β-quartz silica, at 9 GPa
functional: rigid-ion Morse (force field)
enthalpy difference with respect to the P3121 structure: 111.7 meV per atom